Calculated properties

Q: What does PBE0 give for As2 Bi1 Ca4 Mg2 Sb1 (Cm) (+1% uniaxial strain along [001], other dimensions held)?
A: The theoretical band gap is 2.24 eV.

Q: What does DFT-r2SCAN give for As1 Hf6 Mn1 P1 (P-6) (spins alternating (10-10) planes) (remark: doubtful)?
A: The largest spin moment on one atom is 1.942 μB.

Task: estimate the DFT-PBEsol result for Ge4 S3 Sn2 Te3 (P3m1).
Answer: volume 24.0 Å³ per atom

Q: What does DFT-PBEsol give for Al1 O6 Sb1 Sr2 (Fm-3m) (remark: without LO-TO splitting)?
A: The top optical phonon is 814 cm⁻¹.